1. amorphous HfO2 with 6.7 F per nm², reaction Ru(tmm)(CO)3 → Ru(tmm)(CO)2* + CO (Ru(tmm)(CO)3 = tricarbonyl(trimethylenemethane)ruthenium) at a full inhibitor layer of aniline (bound by aniline → aniline*; 3.3 per nm²), 1.19 nm² cell: ωB97M-V//r2SCAN+rVV10 (remark: not checked against measurements; from a constrained structure, not a true saddle; one patch of a glass that a learned potential made; the slab has a lower form) ETS relative to the separated reactants 1.63 eV, activation barrier from the adsorbed state 2.32 eV, inhibitor-induced shift in transition-state energy (inhibited minus uninhibited surface, each at its best site) 0.89 eV
2. clean W(110), reaction Si2Cl6 → Si2Cl5* + Cl* at a full inhibitor layer of butanethiol (bound by BuSH → C4H9S* + ½ H2; 6.1 per nm²), slab cell with a surface area of 1.48 nm²: optB88-vdW//r2SCAN+rVV10 (remark: not checked against measurements; from a constrained structure, not a true saddle; the inhibitors move aside, over an unknown barrier) ETS relative to the separated reactants 6.74 eV, activation barrier from the adsorbed state 7.23 eV, inhibitor-induced shift in transition-state energy (inhibited minus uninhibited surface, each at its best site) 7.24 eV
3. bare Ru(0001), reaction HfCp2Me2 → C12H15Hf* + H* (by C-H scission; HfCp2Me2 = bis(cyclopentadienyl)dimethylhafnium) at a full inhibitor layer of trimethoxy(propyl)silane (bound by Si(nPr)(OMe)3 → SiC6H15O3* + ½ H2; 1.9 per nm²), less one molecule per cell,, 1.57 nm² cell: r2SCAN+rVV10 (remark: not checked against measurements) ETS relative to the separated reactants -1.17 eV, activation barrier from the adsorbed state 0.44 eV, inhibitor-induced shift in transition-state energy (inhibited minus uninhibited surface, each at its best site) 0.22 eV, E(adsorbed products) − E(separated reactants) -2.04 eV
4. clean Cu(111), reaction [C2H3O2]* + Hf(OiPr)4 → OiPr* + [C2H3O2]Hf(OiPr)3* (Hf(OiPr)4 = tetraisopropoxohafnium) at a full inhibitor layer of acetic acid (bound by AcOH → C2H3O2* + ½ H2; 6.7 per nm²), less one molecule per cell,, slab cell with a surface area of 1.48 nm²: rev-vdW-DF2//r2SCAN+rVV10 (remark: not checked against measurements; an unconfirmed saddle) ETS relative to the separated reactants 0.31 eV, activation barrier from the adsorbed state 1.02 eV
5. pristine TiN(100), reaction RuO4 → RuO3* + O* at a full inhibitor layer of 1-octanethiol (bound by OctSH → C8H17S* + ½ H2; 5.6 per nm²), less one molecule per cell,, slab cell with a surface area of 1.78 nm²: optB88-vdW//r2SCAN+rVV10 (remark: not checked against measurements; from a constrained structure, not a true saddle; the reference layer relaxed to a lower form) ETS relative to the separated reactants -4.13 eV, activation barrier from the adsorbed state 1.09 eV, inhibitor-induced shift in transition-state energy (inhibited minus uninhibited surface, each at its best site) 1.94 eV
6. amorphous SiO2 with 4.1 OH per nm², reaction O-H* + MoO2Cl2 → O-MoO2Cl* + HCl at a full inhibitor layer of benzoic acid (bound by PhCOOH + OH* → C7H5O2* + H2O; 3.4 per nm²), 1.45 nm² cell: r2SCAN+rVV10 (remark: not checked against measurements; one patch of a glass that a learned potential made; the slab has a lower form) ETS relative to the separated reactants 1.08 eV, activation barrier from the adsorbed state 1.56 eV, E(adsorbed products) − E(separated reactants) 0.99 eV, reaction energy from the separated reactants to the separated products 0.73 eV